| Crystal | Symmetry | System | Method | Remark | Result |
|---|---|---|---|---|---|
| C14H14N4O6 | P-1, #2 | at 1 GPa | DD-RSH-CAM | - | theoretical bandgap energy 5.69 eV |
| Hf2SnS4Te2 | P3m1, #156 | - | rev-vdW-DF2 | - | mean atomic volume 25.2 Å³/atom |
| Cd3GeO | Pm-3m, #221 | - | DFT-HSE06 | doubtful: it includes the strain energy of another functional's geometry | formation energy -0.03 eV per atom |
| Dy2Si2O7 | C2/m, #12 | - | SevenNet-l3i5+D3(BJ) (machine-learned potential) | without LO-TO splitting | highest optical phonon frequency at Γ 1058 cm-1 |